| Crystal | System | Method | Remark | Result |
|---|---|---|---|---|
| atomic H adsorbed on Rh(111) precovered with 3.0 PF3 per nm² | 1.01 nm² cell | RPBE//rev-vdW-DF2 | the same calculation in rev-vdW-DF2 missed its lab check on clean surfaces | formation energy relative to H$_2$(g) -0.34 eV; change in adsorbate binding energy from the clean surface (positive = weakened, negative = strengthened) 0.03 eV |
| SiC on the (0001) surface of ruthenium | - | rev-vdW-DF2 | this method missed its lab check | formation energy relative to CH$_4$(g), SiH$_4$(g) and H$_2$(g) 0.16 eV |
| H adatom on Mo(110) precovered with 5.3 Br atoms per nm² | surface cell area 1.12 nm² | optB88-vdW//rev-vdW-DF2 | the same calculation in rev-vdW-DF2 missed its lab check on clean surfaces | formation energy relative to H$_2$(g) -0.53 eV; change in adsorbate binding energy from the clean surface (positive = weakened, negative = strengthened) 0.14 eV |
| a-In-Ga-O (In:Ga = 1:5) containing an O_i defect | at a site where it rests at charge 0 as a peroxide ion, with O bonded to Ga at 1.88 Å, In at 2.13 Å, and O bonded to Ga at 1.86 Å, Fermi level at the conduction band minimum, against ½O2 | DD-PBE0 | a learned potential made the glass; not checked against measurements, and a related check on crystals missed; one site in one model; includes a lasting rearrangement of the glass | formation energy in charge state -2 -2.62 eV |
| F interstitial in 1:4:1 (In:Ga:Zn) amorphous In-Ga-Zn oxide | site occupied as fluoride at defect charge -1, F bound 1.84 Å from Ga and 2.44 Å from Zn, electron chemical potential at the CBM, ½F$_2$ reference state | hybrid DFT (HSE06) | a learned potential made the glass; not checked against measurements; one site in one model | formation energy in charge state -1 -3.92 eV |
| MoCl* on tetragonal MoSi$_2$(110) (Mo/Si termination) | - | r²SCAN+rVV10//rev-vdW-DF2 | the same calculation in rev-vdW-DF2 missed its lab check | E$_{form}$ (ref. Mo(s), HCl(g), H$_2$(g)) -0.25 eV |
| Mo(NH)(PF3)3 adsorbed on Mo/N-terminated β-Mo2N(001) | - | RPBE//rev-vdW-DF2 | the same calculation in rev-vdW-DF2 missed its lab check; some starts fell apart, so it may be short-lived | E$_f$ [Mo(s)/HF(g)/PH$_3$(g)/NH$_3$(g)/H$_2$(g) references] -4.47 eV |
| SiH$_2$SiH$_2$* on Co/Si-terminated CoSi(100) | - | optB88-vdW//rev-vdW-DF2 | the same calculation in rev-vdW-DF2 missed its lab check | ΔE$_f$ [SiH$_4$(g)/H$_2$(g) reference] -1.83 eV |
| self-trapped holes (a peroxide at charge +2) in amorphous InGaZnO4 | on atoms within a few Å of an O site at the top of the valence band, originally bonded to Ga at 1.87 Å, Zn at 1.94 Å, Zn at 2.07 Å, Fermi level at the conduction band minimum, against the perfect film | DD-PBE0 | a learned potential made the glass; not checked against measurements, and a related check on crystals missed; a single hole may be bound too weakly; one site in one model | formation energy in charge state +1 2.56 eV |
| cyclo[CH2CH2CH2CH2CH] adsorbed on Si-terminated ZrSi2(021) (axes c < a < b) | - | rev-vdW-DF2 | this method missed its lab check | ΔE$_f$ [CH$_4$(g)/H$_2$(g) reference] 2.87 eV |
| one more NH adsorbate on an Ir(111) slab preloaded with 7.8 NH per nm² | surface cell area 1.03 nm² | optB88-vdW//rev-vdW-DF2 | the same calculation in rev-vdW-DF2 missed its lab check on clean surfaces | ΔE$_f$ [NH$_3$(g)/H$_2$(g) reference] 1.12 eV; change in adsorbate binding energy from the clean surface (positive = weakened, negative = strengthened) 1.31 eV |
| O interstitial in 2:1:2 (In:Ga:Zn) amorphous In-Ga-Zn oxide | at a site where it rests at charge 0 as a peroxide ion, with O bonded to Ga at 1.93 Å, In at 2.32 Å, In at 2.50 Å, and O bonded to Ga at 1.99 Å, Zn at 2.05 Å, Fermi level at the conduction band minimum, against ½O2 | HISS | a learned potential made the glass; not checked against measurements, and a related check on crystals missed; a single hole may be bound too weakly; one site in one model; includes a lasting rearrangement of the glass | formation energy in charge state -1 0.19 eV |